Computed values

Crystal  Space group  Functional  Remark  Mixing energy relative to AgCd and AgLi in the Pm3̄m structure [meV per atom]
Ag₃Cd₂Li  P3̄m1  PBE+D3(BJ)  doubtful: it includes the strain energy of another functional's geometry  -17.94